First-principles data

hexagonal ZrTaN$_2$ [P$\bar{6}$m2] | PET-MAD-S 1.6 (machine-learned potential) | formation energy: -1.64 eV/atom
InGa2AlSb4 [R3m], -3% uniaxial strain along [11-20], other dimensions held | PBEsol | mean distance to the nearest neighbour: 2.651 Å | shortest distance from Ga to its first shell of neighbours: 2.633 Å | longest distance from Ga to its first shell of neighbours: 2.664 Å